Simulation summary

HISS+SOC gives Ti3Cu3S8 (space group R-3m) a near-Fermi-level density of states (DOS, window half-width ≈ 0.4 eV) of 0.243 states/eV per atom.
HSE12 gives a neutral La vacancy in orthorhombic In₄IrLa (space group Pmma) (24-atom cell) (remark: doubtful: the average over energy may be far from the value at the Fermi level itself, and can even change the other way) a near-Fermi-level density of states (DOS, window half-width ≈ 0.4 eV) of 0.234 states/eV per atom.
HSE06 predicts that tetragonal GaCu₂La₂ (space group P4/mbm) has a near-Fermi-level density of states (DOS, window half-width ≈ 0.4 eV) of 0.587 states/eV per atom.
PBEsol predicts that tetragonal Sn₆Ni₄Y (space group I4̄2m) has a near-Fermi-level density of states (DOS, window half-width ≈ 0.4 eV) of 0.547 states/eV per atom.
PBEsol gives a Mo-on-Ta substitution in tetragonal W₅Nb₂Ta (space group I4/mmm) (1 in 4) a near-Fermi-level density of states (DOS, window half-width ≈ 0.4 eV) of 0.471 states/eV per atom.
MS0 gives monoclinic CuIr₅MoW₅ (space group Pm) a near-Fermi-level density of states (DOS, window half-width ≈ 0.4 eV) of 0.572 states/eV per atom.
r²SCAN predicts that a neutral H interstitial in trigonal SnSi₅ (space group P3m1) (36-atom cell) has a near-Fermi-level density of states (DOS, window half-width ≈ 0.4 eV) of 0.173 states/eV per atom.
LDA gives tetragonal YSrSb (space group I4/mmm) a near-Fermi-level density of states (DOS, window half-width ≈ 0.4 eV) of 1.036 states/eV per atom.
r²SCAN gives a neutral F vacancy (6-fold site) in tetragonal CuCsF₃ (space group I4/mcm) (30-atom cell) a near-Fermi-level density of states (DOS, window half-width ≈ 0.4 eV) of 0.247 states/eV per atom.
r2SCAN+SOC gives Ca2Pd3AgSb4 (space group P-4m2) a near-Fermi-level density of states (DOS, window half-width ≈ 0.4 eV) of 0.374 states/eV per atom.
PBEsol predicts that a N-on-O substitution (6-fold site) in monoclinic IrMgNa₂O₄ (space group P2/m) (12.5% N) has a near-Fermi-level density of states (DOS, window half-width ≈ 0.4 eV) of 0.335 states/eV per atom, a spin polarization near the Fermi level of 40.68 %, a net spin magnetisation per cell of 1.005 μB and a maximum local spin moment of 0.552 μB.
r²SCAN gives a F-on-O substitution (site 4 of 8) in monoclinic Ti₄LaCa₃O₁₂ (space group Pm) (1 in 24) a near-Fermi-level density of states (DOS, window half-width ≈ 0.4 eV) of 0.282 states/eV per atom.
LDA predicts that Ir substituting for Ge in Ti5Ge3 (space group P63/mcm) (1 in 12) has a near-Fermi-level density of states (DOS, window half-width ≈ 0.4 eV) of 0.846 states/eV per atom.
HISS gives monoclinic Al₂W₁₂MoNb (space group C2/m) a near-Fermi-level density of states (DOS, window half-width ≈ 0.4 eV) of 0.388 states/eV per atom and a mixing energy relative to MoW₆Al and NbW₆Al in the R3̄m structure of -0.912 meV/atom.
r2SCAN+rVV10 predicts that orthorhombic Ni₂Pd₄Ge₂Si (space group Amm2) has a near-Fermi-level density of states (DOS, window half-width ≈ 0.4 eV) of 0.263 states/eV per atom.
r²SCAN gives orthorhombic In₄N₂AsSb (space group Pmm2) a near-Fermi-level density of states (DOS, window half-width ≈ 0.4 eV) of 0.188 states/eV per atom.
HSE12s predicts that rhombohedral CuNi₂PdSc₄ (space group R3̄m) has a near-Fermi-level density of states (DOS, window half-width ≈ 0.4 eV) of 0.516 states/eV per atom.
AM05 predicts that neutral antisite As on the Ga sublattice (site 1 of 4) in monoclinic AlGa₂N₂As (space group Pm) (24-atom cell) has a near-Fermi-level density of states (DOS, window half-width ≈ 0.4 eV) of 0.081 states/eV per atom.
r²SCAN predicts that a Ni-on-Pd substitution (14-fold site) in trigonal In₃Pd₄Mg₂ (space group P3̄m1) (1 in 16) has a near-Fermi-level density of states (DOS, window half-width ≈ 0.4 eV) of 0.349 states/eV per atom.
PBEsol predicts that a neutral Ir vacancy (site 2 of 3) in orthorhombic CuIr₃La₄ (space group Pmm2) (32-atom cell) has a near-Fermi-level density of states (DOS, window half-width ≈ 0.4 eV) of 0.625 states/eV per atom.
r2SCAN+D3(BJ)+SOC gives a neutral N interstitial in HfPt7 (space group C2/m) (32-atom cell) a near-Fermi-level density of states (DOS, window half-width ≈ 0.4 eV) of 0.796 states/eV per atom.
r²SCAN gives Mn substituting for Ti in TiCoSi (space group P-62m) (11.1% Mn) a near-Fermi-level density of states (DOS, window half-width ≈ 0.4 eV) of 0.607 states/eV per atom, a spin polarization near the Fermi level of 3.99 %, a net spin magnetisation per cell of 4.636 μB and a maximum local spin moment of 3.224 μB.
HSE06 predicts that tetragonal Ag₂YbSi₂ (space group I4/mmm) has a near-Fermi-level density of states (DOS, window half-width ≈ 0.4 eV) of 0.275 states/eV per atom.
HSE06 predicts that neutral antisite Mo on the W sublattice (next to 4 Mo and 4 W) in cubic MoW₂Ta (space group F4̄3m) (32-atom cell) has a near-Fermi-level density of states (DOS, window half-width ≈ 0.4 eV) of 0.375 states/eV per atom.
r²SCAN predicts that a neutral H interstitial in orthorhombic Al₆CuNi₄Rh (space group Amm2) (24-atom cell) has a near-Fermi-level density of states (DOS, window half-width ≈ 0.4 eV) of 0.342 states/eV per atom.
r²SCAN gives orthorhombic Al₁₃Mg₃ (space group Amm2) a near-Fermi-level density of states (DOS, window half-width ≈ 0.4 eV) of 0.325 states/eV per atom.
HSEsol gives the neutral Pt self-interstitial in trigonal platinum dibismuthide (space group P3̄m1) (27-atom cell) a near-Fermi-level density of states (DOS, window half-width ≈ 0.4 eV) of 0.468 states/eV per atom.
rVV10 gives an In-on-Ti substitution in orthorhombic MoTiW₂Te₈ (space group Pmm2) (1 in 4) a near-Fermi-level density of states (DOS, window half-width ≈ 0.4 eV) of 0.445 states/eV per atom.
HSE06 predicts that a neutral Pd vacancy in cubic PdTlF₃ (space group Pm3̄m) (40-atom cell) has a near-Fermi-level density of states (DOS, window half-width ≈ 0.4 eV) of 0.150 states/eV per atom.
HSE06 predicts that a neutral Co vacancy in cubic Co₄HfSc (space group F4̄3m) (24-atom cell) has a near-Fermi-level density of states (DOS, window half-width ≈ 0.4 eV) of 0.405 states/eV per atom, a spin polarization near the Fermi level of 4.08 %, a net spin magnetisation per cell of 17.61 μB and a maximum local spin moment of 1.807 μB.
BEEF-vdW predicts that a neutral La vacancy in tetragonal Ir₂Ti₂La (space group I4/mmm) (25-atom cell) has a near-Fermi-level density of states (DOS, window half-width ≈ 0.4 eV) of 0.906 states/eV per atom.
OFR2 gives a Ti-on-Ba substitution in cubic perovskite MoBaO₃ (space group Pm3̄m) (1 in 8) (remark: doubtful: the cell's symmetry or starting geometry may have kept it from a lower structure) a near-Fermi-level density of states (DOS, window half-width ≈ 0.4 eV) of 0.489 states/eV per atom, a net spin magnetisation per cell of 0.000 μB and a maximum local spin moment of 0.000 μB.